DFT results

| Compound | Symmetry | System | Method | Remark | Result |
|---|---|---|---|---|---|
| Mg3Cd3As4 | P-42m, no. 111 | - | DFT (PBEsol) | - | lowest ω_opt(Γ) (< 0 if imaginary) -51.18 1/cm |
| CuAu-ordered Ga2AsSb | P-4m2 | +1.2% biaxial strain in the (001) plane | DFT-LDA | - | lowest ω_opt(Γ) (< 0 if imaginary) 59.36 1/cm |
| Ba2CaZr3O9 | P-3m1, no. 164 | - | SevenNet-0 (machine-learned potential) | - | lowest ω_opt(Γ) (< 0 if imaginary) -148.1 1/cm |
| Ge2Si | Fm-3m, no. 225 | - | DFT-LDA | - | lowest ω_opt(Γ) (< 0 if imaginary) 138.7 1/cm |
| InBN2 | P3m1, no. 156 | - | DFT (PBEsol) | - | lowest ω_opt(Γ) (< 0 if imaginary) 175.2 1/cm |
| HfTaC2 | P4/mmm, no. 123 | - | DFT (PBEsol) | - | lowest ω_opt(Γ) (< 0 if imaginary) 162.3 1/cm |
| CaGe | Cmcm, no. 63 | - | PET-OMat-S (machine-learned potential) | - | lowest ω_opt(Γ) (< 0 if imaginary) 79.04 1/cm |
| In2AsSb | P3m1 | +2% biaxial strain in the (0001) plane | SevenNet-l3i5 (machine-learned potential) | - | lowest ω_opt(Γ) (< 0 if imaginary) 40.27 1/cm |
| Pb2NCl | R-3m | - | PET-MAD-S 1.6 (machine-learned potential) | - | lowest ω_opt(Γ) (< 0 if imaginary) 50.43 1/cm |
| Si3Ge2Sn | P3m1, no. 156 | - | DFT (PBEsol) | - | lowest ω_opt(Γ) (< 0 if imaginary) 51.64 1/cm |
| Ga2NP | P3m1, no. 156 | - | PET-OMat-S (machine-learned potential) | - | lowest ω_opt(Γ) (< 0 if imaginary) 90.90 1/cm |
| GeSi5 | Imm2, no. 44 | ε = +3% along [001], all other strain components zero | Tersoff (force field) | - | lowest ω_opt(Γ) (< 0 if imaginary) 170.1 1/cm |
| half-Heusler MgCuBi | F-43m, no. 216 | - | r2SCAN+D3(BJ) | - | lowest ω_opt(Γ) (< 0 if imaginary) 149.4 1/cm |
| In3GaTeSe3 | Pm, no. 6 | - | PBE+D3(BJ) | - | lowest ω_opt(Γ) (< 0 if imaginary) 38.18 1/cm |
| PtLiSi | F-43m | +2% biaxial strain in the (001) plane | DFT (PBEsol) | - | lowest ω_opt(Γ) (< 0 if imaginary) 253.8 1/cm |
| NaLaZr2O6 | P4/mmm, no. 123 | - | MACE-MPA-0 (machine-learned potential) | - | lowest ω_opt(Γ) (< 0 if imaginary) -97.20 1/cm |
| Zr3Te2S | R32, no. 155 | (0001) biaxial strain, ε = +0.8% | DFT (PBE) | - | lowest ω_opt(Γ) (< 0 if imaginary) 111.7 1/cm |
| Al4Se3S | P3m1, no. 156 | - | r2SCAN+D3(BJ) | - | lowest ω_opt(Γ) (< 0 if imaginary) 21.94 1/cm |
| IrPdNi2Si4 | Pm | - | SevenNet-0 (machine-learned potential) | doubtful: it relaxed to a cell whose proportions differ from the given one's by over 8% | lowest ω_opt(Γ) (< 0 if imaginary) 82.12 1/cm |
| Sc3LuN | Pm-3m, no. 221 | in the Sc3InN lattice | PET-OMat-S (machine-learned potential) | - | lowest ω_opt(Γ) (< 0 if imaginary) 148.6 1/cm |
| Al3NPAs | P3m1, no. 156 | (0001) biaxial strain, ε = +1% | DFT (PBEsol) | - | lowest ω_opt(Γ) (< 0 if imaginary) 75.68 1/cm |
| Hf2AgCd | P4mm | +3% biaxial strain in the (001) plane | DFT (PBE) | doubtful: differences from other cells or methods may come from unequal k-meshes, smearings or other settings | lowest ω_opt(Γ) (< 0 if imaginary) 84.23 1/cm |
| CoPd3Ge2 | Amm2, no. 38 | - | PET-OMat-S (machine-learned potential) | - | lowest ω_opt(Γ) (< 0 if imaginary) 62.28 1/cm |
| A15 Ta3Sn | - | - | MACE-MPA-0 (machine-learned potential) | - | lowest ω_opt(Γ) (< 0 if imaginary) 60.10 1/cm |
| palmierite-type Sr3P2O8 | - | (0001) biaxial strain, ε = +1.6% | DFT-LDA | - | lowest ω_opt(Γ) (< 0 if imaginary) 46.69 1/cm; mean high-frequency relative permittivity 3.211; orientationally averaged refractive index in the long-wavelength limit 1.792; linear birefringence (e-ray index minus o-ray index) 0.011 |
| BeBrCl | Ima2, no. 46 | - | PBE+D3(BJ) | - | lowest ω_opt(Γ) (< 0 if imaginary) 50.44 1/cm; mean high-frequency relative permittivity 2.862; orientationally averaged refractive index in the long-wavelength limit 1.692 |
| TaTi2W4Al | P4/mmm, no. 123 | - | MACE-MPA-0 (machine-learned potential) | - | lowest ω_opt(Γ) (< 0 if imaginary) 45.61 1/cm |
| SnSe2 (tin(IV) selenide) | I-42d, no. 122 | in the SnS2 lattice | DFT (PBEsol) | - | lowest ω_opt(Γ) (< 0 if imaginary) 38.24 1/cm |
| L12 Ni3Pt | - | - | SevenNet-0 (machine-learned potential) | - | lowest ω_opt(Γ) (< 0 if imaginary) 126.5 1/cm |
| Fe2CoNi | R-3m, no. 166 | - | EAM (force field) | - | lowest ω_opt(Γ) (< 0 if imaginary) 80.67 1/cm |
| InAlPSb | R3m, no. 160 | uniaxially strained by +1% along [11-20] | MACE-MPA-0+D3(BJ) (machine-learned potential) | - | lowest ω_opt(Γ) (< 0 if imaginary) 49.01 1/cm |
| Cu2GaBSi2 | P-6m2, no. 187 | - | PET-OMAD-S (machine-learned potential) | - | lowest ω_opt(Γ) (< 0 if imaginary) -241.8 1/cm |